Simulation summary

a-SiO2 (4.1 OH/nm²), reaction O-H* + HfCp2Me2 → O-Hf(C5H5)2Me* + CH4 (HfCp2Me2 = bis(cyclopentadienyl)dimethylhafnium) at a full inhibitor layer of acetic acid (bound by AcOH + OH* → C2H3O2* + H2O; 3.4 per nm²), 1.45 nm² surface unit cell / HSE06-D3(BJ)//r²SCAN+rVV10 (remark: not checked against measurements; one patch of a glass that a learned potential made; the slab has a lower form) / transition-state energy (relative to the separated reactants) 0.95 eV / activation barrier (from the adsorbed state) 1.76 eV / shift of the transition-state energy by the inhibitor (inhibited less uninhibited surface, each at its best site) 1.79 eV